Computed values

| Crystal | Space group | Theory | Result |
|---|---|---|---|
| orthorhombic In2PtCa | No. 63 | DFT-r2SCAN | volume 23 Å³/atom |
| orthorhombic Cu3PtLa2 | No. 69 | DFT-r2SCAN | interband ε2 (3 eV) 12; interband ε2 (5 eV) 6.0 |
| rhombohedral InRh4MgSc2 | No. 166 | DFT-r2SCAN | electrons per atom (filled shells, In 5p) 2.2; band centre from the Fermi level (filled shells, In 5p) -3.24 eV |
| tetragonal RhFeLaSi2 | No. 119 | DFT-r2SCAN | electrons per atom (filled shells, La 5d) 2.3; band centre from the Fermi level (filled shells, La 5d) -2.85 eV; electrons per atom (filled shells, La 4f) 0.2; band centre from the Fermi level (filled shells, La 4f) -2.18 eV; electrons per atom (filled shells, Fe 3d) 6.9; band centre from the Fermi level (filled shells, Fe 3d) -2.10 eV |